Simulation summary

## bare W(110), N atom (in C6H17N3Si; bonded to 2 C and Si, and to W of the surface; N-C 1.47 Å, N-Si 1.92 Å, N-surface W 2.20 Å) of reacted SiH(NMe2)3 (split into C6H18N3Si (on W) and H (on W)), coverage 0.88 per nm²
PBEsol ΔSCF on r²SCAN+rVV10 geometries results
remark: its lab check passed, but had no case like this; other products may be lower
N 1s binding energy (referenced to the Fermi level, calibrated to one measured line): 399.23 eV

## loss of one O atom from adsorbed CHCO to the Ru(0001) surface, leaving CHC* and O*, at an oxygen precoverage of 11.8 atoms per nm², in-plane cell area 1.02 nm²
harmonic transition-state theory on RPBE//rev-vdW-DF2 results
log10 kb (s⁻¹ per site, unit coverages) at 300 °C: -2.8

## amorphous SiOC (9 at.% C, no H, modeled as Si42C10O64), reaction Si-O + HF → Si-F + H-O of one molecule with one Si-O bond, at one 1.6 Å bond picked as typical, with the attacked Si bonded to 3 O and 1 C, and the leaving O to 2 Si at an angle of 131° to the bond, before the molecule comes
r²SCAN+rVV10 results
remark: the glass is a bond-switching model
net charge on the attacked Si by Bader partitioning: 3.14 e
partial charge (Bader) on the leaving O: -1.63 e

## surface reaction CHCHCCH_ads → CHCHC_ads + CH_ads over Rh(111)
RPBE//rev-vdW-DF2 results
forward activation barrier from the adsorbed reactant: 1.25 eV

## germanium-I, Ir on a lattice site, overall spin moment 1 μB when the defect charge is 0, 0 μB when it is -1
HISS results
remark: the spin is unsure; from an extrapolated curve; such barriers missed their lab check, and real ones can be far lower
classical hole capture barrier at charge -1 from the configuration coordinate diagram: 0.25 eV

## HF-induced splitting of the Si–N bond in a water-solvated silicon nitride cluster (Si(NHSiH3)F2-NHSiH3), associative attack at 1 molar etchant, with 3 more water molecules included explicitly
LC-ωPBE-D3(BJ)/SMD//B3LYP-D4 results
remark: this method missed its lab check; ωB97M-V's Si-N barriers are far below those from measured etch rates
effective activation Gibbs energy at 25 °C (maximum rise above the lowest preceding minimum, reactants included): 43.0 kJ mol⁻¹
base-10 logarithm of the per-bond Eyring rate in s⁻¹ at 25 °C and an etchant concentration of 1 mol L⁻¹: 5.3

## amorphous Ga-Zn oxide (Ga:Zn = 5:1), O atom (bonded to 3 Ga; 3.95 Å from the defect) at an O vacancy (charge 0; the missing O was bonded to 3 Ga; nearest metals Ga at 1.6 Å, Ga at 1.6 Å, Ga at 2.3 Å, Ga at 3.3 Å and Ga at 3.7 Å)
LAK on r²SCAN geometries results
remark: such values missed their lab check; a learned potential made the glass
NQCC C_Q for ¹⁷O: 5.17 MHz

## the aqueous cleavage of the Si-Ge bond of SiH2(OH)-GeH3 (a cluster model of SiGe) by HF2⁻, 3 further explicit waters, etchant at 1 mol/L, associative path
r²SCAN-D4/SMD//B3LYP-D4 results
remark: this method missed its lab check
relative Gibbs energy of the pre-reactive complex (25 °C, separated reactants as zero): 13.7 kJ mol⁻¹
Gibbs free energy of the first transition state (Si-F bond formation and 2 H transfers) relative to the separated reactants at 25 °C: 44.5 kJ mol⁻¹
Gibbs free energy of the first intermediate (adduct) relative to the separated reactants at 25 °C: 31.6 kJ mol⁻¹
ΔG‡(TS2) with respect to the separated reactants for Si–Ge bond scission at 25 °C: 40.8 kJ mol⁻¹
G(INT2) − G(separated reactants) at 25 °C (bond broken, new group on the center): 22.2 kJ mol⁻¹
Gibbs energy ΔG of transition state 3 (hydrogen transfer step) with respect to infinitely separated reactants at 25 °C: 26.0 kJ mol⁻¹

## pseudomorphic Au on Ag(100)
GGA-PBEsol results
remark: the same calculation in r2SCAN+rVV10 missed its lab check on wetting
layer 1 addition energy per atom, relative to the equilibrium bulk metal (negative: wets): -0.09 eV
per-atom energy of added monolayer 2 with the unstrained bulk metal as zero: 0.05 eV
per-atom energy of added monolayer 3 with the unstrained bulk metal as zero: 0.02 eV
difference in surface energy between the 1 ML-covered and clean substrate, film atoms referenced to the bulk metal: -0.17 J/m2
adsorption energy per atom of the first monolayer, free-atom reference (positive = exothermic): 3.82 eV
subsurface burial energy of the first monolayer, per atom (negative if burial is favored): -0.01 eV

## wurtzite aluminum nitride [No. 186], Cr interstitial
r²SCAN results
closest chromium–nitrogen distance, charge state +3: 1.94 angstrom
closest chromium–nitrogen distance, charge state +2: 2.05 angstrom
closest chromium–nitrogen distance, charge state +1: 2.12 angstrom
closest chromium–nitrogen distance, charge state 0: 2.15 angstrom

## the gas-phase reaction SiCp(NMe2)3 → Si(NMe2)3 + Cp
ωB97M-V//PBE0-D3(BJ) results
remark: not checked against measurements
enthalpy of bond dissociation at 298 K: 328.5 kJ mol⁻¹
reaction free energy at 298 K and 1 bar: 261 kJ mol⁻¹
reaction free energy at 500 K and 1 bar: 216 kJ mol⁻¹
reaction free energy at 700 K and 1 bar: 172 kJ mol⁻¹

## hydroxylated monoclinic-phase ZrO2 (-111), bridging OH site density 4.5 per nm², reaction O-Zr(NMe2)3* + O3 → O-Zr(NMe2)2(NMeCH2-OOOH)* (oxidant's insertion; following O-H* + Zr(NMe2)4 → O-Zr(NMe2)3* + HNMe2; the grafted Zr is bonded to two O of the surface), A = 1.33 nm² per surface cell
r²SCAN+rVV10 results
remark: not checked against measurements; an electron probably moves on adsorption; the surface has already gained unpaired spins
adsorption energy prior to reaction, negative for binding: -1.84 eV

## NiAs-type vanadium phosphide [No. 194]
rev-vdW-DF2 results
remark: not checked against measurements
heat of formation (from solid V and black phosphorus): -0.85 eV per atom

## O vacancy with 2 of its neighboring O swapped for 2 N, near the a-SiO2/a-InGaZnO4 interface, a-InGaZnO4 side of interface 2, d = 1.2 Å
HISS results
remark: one site in one model; one charge is only metastable; the glass itself may hold the carrier; the same calculation in HSE06 missed its lab check
E(0/-1) − EV, with EV of amorphous InGaZnO4: 4.13 eV

## a-InGaZnO (In:Ga:Zn = 1:1:4), O atom (bonded to 2 In, 1 Ga and 1 Zn; 2.98 Å from the defect) at an O vacancy holding one H (charge +1; as H on metal; the missing O was bonded to 1 In and 3 Zn; nearest metals Zn at 1.9 Å, Zn at 1.9 Å, Zn at 1.9 Å, In at 2.4 Å and Zn at 3.4 Å)
LAK on r²SCAN geometries results
remark: such values missed their lab check; a learned potential made the glass
NQCC C_Q for ¹⁷O: 2.01 MHz

## amorphous In2O3, O atom (bonded to 4 In; to 3 In without the defect; 3.28 Å from the defect) at interstitial H (charge -1; as a hydroxyl; nearest metals In at 2.6 Å, In at 2.6 Å, In at 2.8 Å, In at 2.9 Å and In at 3.0 Å)
r²SCAN results
remark: such values missed their lab check; a learned potential made the glass; it may ionize in a larger cell; metals trap two of the electrons, and in HSE06 such forms are almost never as stable as charge +1; includes a lasting rearrangement of the glass
NQCC C_Q for ¹⁷O: 2.10 MHz
electric-field-gradient (EFG) asymmetry η: 0.46

## a-InGaZnO (In:Ga:Zn = 10:1:1), In atom (bonded to 4 O; to 5 O without the defect; 2.14 Å from the defect) at an O vacancy holding one H (charge -1; as H on metal; the missing O was bonded to 3 In; nearest metals Ga at 1.6 Å, In at 2.1 Å, In at 2.1 Å, In at 2.2 Å and In at 3.9 Å)
HSE06 on r²SCAN geometries results
remark: such values missed their lab check, which had only other elements; a learned potential made the glass; it may ionize in a larger cell; metals trap two of the electrons, and in HSE06 such forms are almost never as stable as charge +1
¹¹⁵In NQCC (C_Q): 220 MHz

## tantalum(V) nitride [No. 63], Ge at the Ta position, 8f Wyckoff site, 6 N neighbours at a mean 2.09 Å, Δμ_Ge = 0 eV, Δμ_Ta = -1.68 eV
r²SCAN with HSE06 band edges results
remark: the defect may not keep this charge in a larger cell; not checked against measurements
defect formation energy ΔHD,q (q = -3, EF = EV): 10.09 eV

## (010)-oriented 180° domain boundary in polar orthorhombic HfO2, space group Pca2_1, with the tetragonal pattern reversed and the polar layers shifted by half a cell, strained across the polar axis by 0% along a and -1.5% along b
HSE06 on r²SCAN+rVV10 geometries results
remark: not checked against measurements
calculated bandgap energy (of a single domain, on the supercell's k-mesh): 6.13 eV
calculated bandgap energy (with the walls, on the supercell's k-mesh): 5.45 eV
VBM position relative to the single-domain VBM: 0.40 eV
conduction band edge relative to a single domain's: -0.28 eV

## a-InGaZnO (In:Ga:Zn = 2:1:1), O atom (bonded to 3 In; 3.77 Å from the defect) at interstitial H (charge +1; as a hydroxyl; nearest metals Zn at 2.2 Å, Ga at 2.4 Å, Zn at 2.4 Å, In at 2.6 Å and In at 2.8 Å)
LAK on r²SCAN geometries results
remark: such values missed their lab check; a learned potential made the glass
NQCC C_Q for ¹⁷O: 3.86 MHz

## low quartz (silica), Os at the Si position, overall spin moment 2 μB when the defect charge is -2, 3 μB when it is -3
r²SCAN results
remark: a lower electronic state was found; an unsure charge correction; such energies were too low in their lab check
Franck-Condon photoionization energy for electron release from charge -3: 1.59 eV
Eem for hole capture at q = -3 (vertical, if radiative): 5.02 eV

## 4H-SiC [P63mc], interstitial Fe, 4H polytype, charge -1, spin 1/2, about C1 symmetry, nucleus: Fe with 4 C at 1.98 to 2.02 Å and 6 Si at 2.19 to 2.27 Å, part of the defect and with the most spin
DD-PBE0 on HSE06 geometries results
remark: transition-metal guests' couplings missed their lab check; the orbital term is left out, and may be large
isotropic hyperfine constant a of iron-57: -13.7 MHz
b(⁵⁷Fe) in A∥ = a + 2b: 13.5 MHz

## Co on Se's site in free-standing monolayer 2H-MoSe2
HSE results
remark: a hybrid suits the metal reservoir poorly; not checked against measurements
formation energy when neutral (from hcp Co and solid Se): 3.18 eV

## the product complex of the gas-phase ligand exchange WF6 + Al(CH3)2Cl → WClF5 + Al(CH3)2F, singlet
ωB97X-D3(BJ) results
Al-F bond distance (bond that forms during the reaction): 1.83 angstrom
Mayer bond order of the new Al–F bond made by the reaction: 0.55

## ScNiSn [No. 62], relaxed using the r2SCAN functional, b the shortest axis and c the longest
GGA-PBEsol results
ρ₀λ product along a (constant mean free path approximation): 16.7 ×10⁻¹⁶ Ω m²
resistivity–mean free path product for transport along b, constant-λ approximation: 13.1 ×10⁻¹⁶ Ω m²
ρλ along the c axis at constant λ: 27.0 ×10⁻¹⁶ Ω m²
product of bulk resistivity and electron mean free path ρ0λ (constant λ, conductivity averaged over directions): 17.4 ×10⁻¹⁶ Ω m²

## vapor-phase conversion of RhCl(CO)2 and Si2H6 into RhH(CO)2 and SiH3SiH2Cl by exchange of ligands
ωB97X-D3(BJ) results
singlet TS entropy with respect to the isolated reactants (step 2 of 2, 298 K, 1 bar): -175.1 J/(mol K)
change in zero-point energy from the free reactants to the transition state of step 2 of 2 on the singlet surface: 5.5 kJ mol⁻¹

## HCl attack on the germanium model cluster GeH2(GeH3)-GeH3 with Ge–Ge bond rupture in aqueous solution, 3 additional explicit water molecules, 1 M preassociated etchant, direct pathway without adduct formation
ωB97M-V/SMD//B3LYP-D4 results
remark: this method missed its lab check
relative Gibbs energy of the pre-reactive complex (25 °C, separated reactants as zero): 26.5 kJ mol⁻¹
Gibbs energy at 25 °C of the activated complex (forming Ge···Cl, breaking Ge···Ge, transfer of 2 H) minus that of the isolated reactants: 141.7 kJ mol⁻¹
ΔG of the product complex vs. separated reactants (25 °C): 11.6 kJ mol⁻¹

## SiClI(ads) → SiCl(ads) + I(ads) on Si-terminated TaSi2(10-12)
r²SCAN+rVV10//rev-vdW-DF2 results
remark: not checked against measurements; the surface itself rearranges
energy of reaction with all species adsorbed separately: -1.03 eV

## TiO2:In,H (rutile, 1 In_Ti + 1 H_i in 8 f.u.), most stable ordering identified (P1), optimized at zero stress, undistorted rutile axes labeled so that a ≤ b
LDA results
remark: the same calculation in r2SCAN+rVV10 missed its lab check; undoped rutile TiO2 comes out much too soft
soft TO mode frequency for E ∥ a: 77 cm⁻¹
b-axis soft-mode frequency: 171 cm⁻¹
frequency of the c-polarised soft phonon: 114 cm⁻¹
relative contribution of the soft mode to the lattice dielectric constant along a: 0.13
fraction of the b-axis ionic permittivity due to the soft mode: 0.54
relative weight of the soft mode in the phonon part of the permittivity (E ∥ c): 0.17

## A15 V3Sb, r2SCAN-relaxed structure
HSE06 + Boltzmann transport with a constant mean free path results
remark: not checked against measurements; this method found a gap on its coarse mesh, which may be false
transverse ordinary magnetoresistance Δρ/ρ0 (three-axis mean, B × mean free path = 100 T·nm): 8.7 %
transverse ordinary magnetoresistance Δρ/ρ0 (three-axis mean, B × mean free path = 1000 T·nm): 160 %
relative resistivity change from orbital motion in a longitudinal magnetic field, averaged over three axes at Bℓ = 100 T nm: 2.6 %
relative resistivity change from orbital motion in a longitudinal magnetic field, averaged over three axes at Bℓ = 1000 T nm: 22 %

## H-covered Si(111), reaction BH3(g) + H* → BH2* + H2(g) (exchange with a surface group; the two bonds swap partners) at a surface Si atom, A = 1.15 nm² per surface cell
r²SCAN+rVV10 results
remark: not checked against measurements; a higher saddle may lie on the way; no saddle was found
activation energy with respect to the adsorbed reactant: 0.83 eV

## gas-phase reaction Co(acac)(CO)2 + H2 → CoH(CO)2 + Hacac, acac: acetylacetonato
PBE0-D3(BJ) results
remark: a ground state's spin is unsure
magnitude of the imaginary vibrational frequency at the first-order saddle point: 955 cm⁻¹
interatomic distance of the breaking hydrogen-hydrogen bond in the transition structure: 1.010 angstrom
transition-state Co-O bond length (bond being broken): 3.091 angstrom
d(O-H) of the forming bond in the transition state: 1.241 angstrom
d(Co-H) of the forming bond in the transition state: 1.644 angstrom